First-principles data

We ran DFT (r2SCAN) on B_Be (site 1 of 2) in magnesium beryllium telluride (MgBe2Te3) (space group Cc) (1 in 12) and found that its total spin moment per cell is 1 μB and its maximum spin magnetic moment on a single atom is 0.327 μB.
We ran rVV10 on Cl_Se (site 1 of 3) in Hf2S5Se3Ti2 (space group Pm) (1 in 6) and found that its ΔE_sub is -1.0 eV.
When copper nickel telluride (Cu3NiTe4) (space group P-43m) is calculated with hybrid DFT (HSE06), the density of states within about 0.4 eV of the Fermi energy is 0.546 states/eV per atom.
We ran hybrid DFT (HSE06) on La_Sr in intermetallic SrMgAuAg (space group R3m) (1 in 13) and found that its ΔE_sub is -0.1 eV.